Calculations on Sc₇C₂Sb₃ (No. 65) with r2SCAN yield a field gradient Vzz (C) of 0.48 ×10²¹ V/m² and a field gradient's asymmetry (C) of 0.80. Calculations on Ca₃MgRh₈ (No. 160) with r2SCAN yield a field gradient Vzz (Mg) of -0.07 ×10²¹ V/m², a field gradient's asymmetry (Mg) of 0.00, a quadrupole coupling size (Mg) of 0.356 MHz and a highest NQR line (Mg) of 0.107 MHz. With r2SCAN+U, we obtain for LiFeCr4O8 (F-43m) a field gradient Vzz (Li) of 0.00 ×10²¹ V/m², a field gradient Vzz (Fe) of -0.34 ×10²¹ V/m², a field gradient's asymmetry (Fe) of 0.00, a field gradient Vzz (Cr) of -1.13 ×10²¹ V/m², a field gradient's asymmetry (Cr) of 0.60 and a quadrupole coupling size (Cr) of 4.10 MHz. Calculations on WNiRh (Imm2) with r2SCAN yield a field gradient Vzz (W) of -1.07 ×10²¹ V/m², a field gradient's asymmetry (W) of 0.38, a field gradient Vzz (Ni) of 1.52 ×10²¹ V/m², a field gradient's asymmetry (Ni) of 0.24, a quadrupole coupling size (Ni) of 5.95 MHz and a highest NQR line (Ni) of 3.01 MHz. With r2SCAN, we obtain for V₄Ni₅ (No. 139) a field gradient Vzz (V) of 0.92 ×10²¹ V/m², a field gradient's asymmetry (V) of 0.44, a quadrupole coupling size (V) of 1.16 MHz and a highest NQR line (V) of 0.243 MHz. With r2SCAN+rVV10, we obtain for C₁₆H₁₄BrCuN₂O (No. 2) a field gradient Vzz (Cu) of -5.06 ×10²¹ V/m², a field gradient's asymmetry (Cu) of 0.39, a quadrupole coupling size (Cu) of 26.9 MHz, a highest NQR line (Cu) of 13.8 MHz, a field gradient Vzz (O) of -12.8 ×10²¹ V/m² and a field gradient's asymmetry (O) of 0.31. Calculations on BaTi₂TeO₈ (No. 12) with r2SCAN yield a field gradient Vzz (Ba) of -14.7 ×10²¹ V/m², a field gradient's asymmetry (Ba) of 0.57, a quadrupole coupling size (Ba) of 83.8 MHz, a highest NQR line (Ba) of 44.1 MHz, a field gradient Vzz (Ti) of -2.84 ×10²¹ V/m² and a field gradient's asymmetry (Ti) of 0.76. Calculations on PrBiCu2O2Se2 (P4mm) with r2SCAN yield a field gradient Vzz (Bi) of -14.4 ×10²¹ V/m², a field gradient's asymmetry (Bi) of 0.00, a quadrupole coupling size (Bi) of 147 MHz, a highest NQR line (Bi) of 24.4 MHz, a field gradient Vzz (Cu) of 1.22 ×10²¹ V/m² and a field gradient's asymmetry (Cu) of 0.92. Calculations on Ag₈SeS₂ (No. 12) with r2SCAN yield a field gradient Vzz (Se) of -29.7 ×10²¹ V/m², a field gradient's asymmetry (Se) of 0.12, a field gradient Vzz (S) of -7.01 ×10²¹ V/m², a field gradient's asymmetry (S) of 0.26, a quadrupole coupling size (S) of 11.8 MHz and a highest NQR line (S) of 5.95 MHz. With r2SCAN, we obtain for SrZnSnF6 (P312) a field gradient Vzz (Sr) of 7.85 ×10²¹ V/m², a field gradient's asymmetry (Sr) of 0.00, a quadrupole coupling size (Sr) of 57.9 MHz, a highest NQR line (Sr) of 9.65 MHz, a field gradient Vzz (Zn) of 0.38 ×10²¹ V/m² and a field gradient's asymmetry (Zn) of 0.00. With r2SCAN, we obtain for ScHfPd4Si2 (Amm2) a field gradient Vzz (Sc) of -1.27 ×10²¹ V/m², a field gradient's asymmetry (Sc) of 0.19, a quadrupole coupling size (Sc) of 6.76 MHz, a highest NQR line (Sc) of 1.44 MHz, a field gradient Vzz (Hf) of -7.45 ×10²¹ V/m² and a field gradient's asymmetry (Hf) of 0.59. With r2SCAN+rVV10, we obtain for TlBaZnBr₅ (No. 15) a field gradient Vzz (Tl) of 14.1 ×10²¹ V/m², a field gradient's asymmetry (Tl) of 0.64, a field gradient Vzz (Ba) of -9.50 ×10²¹ V/m², a field gradient's asymmetry (Ba) of 0.38, a quadrupole coupling size (Ba) of 54.2 MHz and a highest NQR line (Ba) of 27.8 MHz. With r2SCAN, we obtain for ScFeCo₂C (No. 123) a field gradient Vzz (Co) of -3.50 ×10²¹ V/m², a field gradient's asymmetry (Co) of 0.55, a quadrupole coupling size (Co) of 35.5 MHz, a highest NQR line (Co) of 7.37 MHz, a field gradient Vzz (C) of 0.04 ×10²¹ V/m² and a field gradient's asymmetry (C) of 0.00. Calculations on CsCeF₄ (No. 62) with r2SCAN+U yield a field gradient Vzz (Cs) of 8.60 ×10²¹ V/m², a field gradient's asymmetry (Cs) of 0.95, a quadrupole coupling size (Cs) of 0.714 MHz and a highest NQR line (Cs) of 0.138 MHz. With r2SCAN, we obtain for Y₅Au₂Si₂ (No. 64) a field gradient Vzz (Si) of 2.83 ×10²¹ V/m² and a field gradient's asymmetry (Si) of 0.45. With r2SCAN+rVV10, we obtain for Tl₂PtI₄Br₂ (No. 12) a field gradient Vzz (Br) of 54.1 ×10²¹ V/m², a field gradient's asymmetry (Br) of 0.06, a quadrupole coupling size (Br) of 404 MHz and a highest NQR line (Br) of 202 MHz.